First-principles data

At the DFT (PBE) level, NaCl-type indium monotelluride shows an E_f of -0.30 eV/atom. When InTe (I4/mcm) is measured, the formation enthalpy is -17.2 kcal/mol (298 K).

According to r2SCAN+rVV10, 1T-SnSe2 (space group P-3m1) has an electron band mass of 0.32 m₀. As measured, SnSe2 (P-3m1) has an electron mass of 2.9 m_e (trigonal, density-of-states).

According to DFT (PBE), the zinc silicon nitride (11-20) surface (space group R3m) (t_film = 9.2 Å) (remark: doubtful: it includes the strain energy of another functional's geometry) has a surface energy γ of 0.91 J/m2.

At the r2SCAN+rVV10 level, the Ru2TaScSi2 (100) surface (space group Pmn21) (t_film = 4.0 Å) shows a calculated VBM–CBM gap of 0.00 eV.

At the WC level, a neutral v_{Mg} center (site 2 of 2) in ZnMg3O4 (space group R-3m) (periodic cell with 32 atoms) shows a maximum atom-resolved spin moment of 0.212 Bohr magnetons.

According to PBEsol0, Zn substituting for B in w-BN (space group P63mc) (1 in 18) has a calculated maximum gap around the Fermi energy of 5.758 eV and a calculated HOMO-LUMO gap of 0.000 eV. Experimentally, undoped BN (phase not stated) has a band gap of 6.4 eV (300 K, indirect).

At the hybrid DFT (HSE06) level, the hexagonal germania (0001) surface (t_film = 5.6 Å) shows a calculated VBM–CBM gap of 3.61 eV. In experiments on bulk GeO2 (hexagonal, quartz type, P3121), the band gap is 6.6 eV.

At the PBE+D3(BJ) level, a neutral W-on-Mo antisite (site 1 of 2) in WMo3Se8 (space group P-6m2) (48-atom cell) shows a calculated maximum gap around the Fermi energy of 0.760 eV and a calculated HOMO-LUMO gap of 0.760 eV.

At the DFT (PBEsol) level, a neutral O_{i} center in barium hexaboride (space group R-3m) (in-plane strain: +3% biaxial, plane: (111), cell size: 28 atoms, μ_Ba at the Ba-rich limit) shows an E_f of -2.07 eV.

At the PW91 level, a P_{Si} center (site 4 of 7) in Ge5Si7 (space group P3m1) (1-in-21 replacement) (remark: doubtful: it includes the strain energy of another functional's geometry) shows an energy of substitution of 0.47 eV.

At the DFT (PBEsol) level, zinc-blende ZnO shows a unit-cell parameter a of 4.558 Å. Experiment gives ZnO (F-43m) a = 4.47 Å (zinc-blende).

At the DFT (PBE) level, the (010) surface of Ge2BiSbTe5 (space group Cm) (6.1 Å film) shows a calculated VBM–CBM gap of 0.74 eV.

At the DFT-LDA level, a neutral Al_{P} center (next to 1 Al and 3 Ga) in AlGa3P3As (space group P3m1) (supercell size: 32 atoms, reference: pure elements) (remark: doubtful: it includes the strain energy of another functional's geometry) shows an E_f of 2.73 eV.

According to DFT (r2SCAN), a neutral v_{Ni} center in nickel tungstate (space group P2/c) (periodic cell with 24 atoms) (remark: not the ground state) has a cell spin magnetic moment of 4 Bohr magnetons and a maximum atom-resolved spin moment of 1.423 Bohr magnetons.

According to DFT (PBE), the (100) surface of Ga2Al3PAs4 (space group I-4m2) (8.0 Å film) (remark: doubtful: it includes the strain energy of another functional's geometry) has a surface energy γ of 0.71 J/m2.

At the PET-OMAD-S (machine-learned potential) level, AgAu3 (space group Pm-3m) shows a compression modulus of 145 GPa.